CuO8S2Tl in P-3, #147 by r2SCAN => density 4.67 g/cm³, energy above competing phases 43 meV/atom, cohesive energy 4.11 eV/atom
AgCl4Mn in R-3, #148 by r2SCAN+U => density 3.43 g/cm³
SrFeAlO4 in C2/m by r2SCAN+U+rVV10 => density 5.15 g/cm³, energy above competing phases 143 meV/atom
CuINa2O6 in P21/c, #14 by r2SCAN => density 5.14 g/cm³, energy above competing phases 88 meV/atom, cohesive energy 3.30 eV/atom